Formula & Symmetry & System & Method & Remark & Result & experiment \\
\hline
In2Al5As4Sb3 & R3m & on the lattice of Ga2Al5As4Sb3 & PBEsol & - & lowest ω_opt(Γ) (< 0 if imaginary) 21.43 cm^-1 & - \\
platinum palladium silicide Pt2PdSi & Fmmm & same cell size and shape as Pt2PdAl & r2SCAN & - & mean nearest-neighbor separation 2.498 Å; mean distance between the silicon site and the 12 closest atoms 2.765 Å & - \\
ordered MgTe0.25S0.75 & P-43m & - & vdW-DF3-opt2 & doubtful & orientationally averaged effective hole mass (harmonic average) 0.730 m_0 & - \\
lithium yttrium ruthenium oxide LiY2RuO6 & P2_1/c & - & r2SCAN & not the ground state; doubtful & orientationally averaged effective hole mass (harmonic average) 2.279 m_0 & - \\
ordered PbSnS0.5Se1.5 & Pmm2 & uniaxial [010] strain of +1.5%, laterally clamped & r²SCAN+SOC & - & strain energy 2.206 meV/atom; uniaxial tensile stress (negative in compression) 1.636 GPa & - \\
intermetallic VCuZn6 & P4/mmm & - & PBEsol+DMFT & - & max. long-lived d moment (PM state) 1.415 μ_B; largest instantaneous d-shell magnetic moment 2.424 μ_B; QP mass enhancement 1.949 & - \\
Na2MgGeSe4 & I-4 & at 1 GPa & HSE06 & - & calculated lowest direct bandgap 3.021 eV & - \\
potassium sodium niobium selenide K2NaNbSe4 & I-42m & - & PBEsol & - & static relative permittivity 10 & - \\
cesium rubidium mercury oxide CsRbHgO2 & I4mm & - & LAK & - & enthalpy of formation -1.1 eV per atom & - \\
Ga2Se2S & Cm & - & rVV10 & - & lowest ω_opt(Γ) (< 0 if imaginary) 19.82 cm^-1 & - \\
intermetallic W4Cu3 & P6/mmm & - & r2SCAN & - & volume per atom 14 Å^3/atom & - \\
ordered SnS1.5Te0.25Se0.25 & Pm & - & HSE06+D3(BJ) & doubtful & calculated electronic band gap 0.3 eV & - \\
intermetallic RuCu3 & Pmmm & same cell size and shape as RuIr3 & HSE06 & - & near-Fermi-level density of states (DOS, window half-width ≈ 0.2 eV) 0.550 states/eV per atom; average band velocity magnitude at EF 4.712 10⁵ m/s & - \\
YSeO3F & P2_1/m & -1.5% uniaxial deformation along [100] & GW (G0W0 from r²SCAN) & - & calculated electronic band gap 6.7 eV & - \\
CuAgGe4P6 & Cm & - & LDA & - & near-Fermi-level density of states (DOS, window half-width ≈ 0.4 eV) 0.137 states/eV per atom & - \\
intermetallic Au4AgSn3 & Pmm2 & - & PBEsol+D3(BJ) & - & near-Fermi-level density of states (DOS, window half-width ≈ 0.2 eV) 0.389 states/eV per atom & - \\
Cs2MgGeCl6 & Fm-3m & same cell size and shape as Cs2CdGeCl6 & vdW-DF3-opt2 & - & calculated electronic band gap 3.1 eV & - \\
rock-salt InN & Fm-3m & +1.5% uniaxial strain along [110] & HSE06 & - & mass density 8.508 g/cm^3; mean nearest-neighbor separation 2.304 Å; smallest first-neighbour distance of indium 2.304 Å; distance from In to its farthest first-shell neighbor 2.336 Å; mean transverse normal strain -0.358 % & unstrained InN (hexagonal, P63mc): density 6.88 g/cm³ (298 K) \\
BaPtWO6 & P312 & - & HSE06 & - & mass density 7.397 g/cm^3; mean nearest-neighbor separation 2.014 Å; unit-cell edge length a 5.269 Å; lattice constant c 5.717 Å; mean distance between the barium site and the 6 closest atoms 2.690 Å & - \\
fcc palladium & - & +2.4% uniaxial deformation along [110] & r2SCAN & - & mass density 11.79 g/cm^3; mean nearest-neighbor separation 2.754 Å; smallest first-neighbour distance of palladium 2.754 Å; distance from Pd to its farthest first-shell neighbor 2.830 Å; mean transverse normal strain -0.945 % & unstrained Pd (Fm-3m): density 12 g/cm³ (near STP) \\
Pb5GeSe6 & C2/m & - & r2SCAN & - & mass density 7.739 g/cm^3; mean nearest-neighbor separation 2.962 Å; unit-cell edge length a 7.476 Å; b lattice parameter 12.91 Å; lattice constant c 7.459 Å; β (conventional cell) 109.4 ° & - \\
strontium magnesium silver silicide SrMgAgSi2 & I-4m2 & - & PBEsol & - & lowest ω_opt(Γ) (< 0 if imaginary) 102.8 cm^-1; basal-plane resistivity due to electron-phonon scattering at room temperature 9.845 micro-ohm cm; phonon contribution to the c-axis resistivity at room temperature 11.55 micro-ohm cm; electron-phonon mass enhancement parameter λ 0.169; conduction-electron mean free path at room temperature 22.01 nm & - \\
potassium lutetium bromide K3LuBr6 & C2/m & - & MACE-MPA-0+D3(BJ) (machine-learned potential) & - & volume per atom 36 Å^3/atom & - \\
vanadium oxide V2O & P-3m1 & - & r2SCAN & - & calculated electronic band gap 0.0 eV & - \\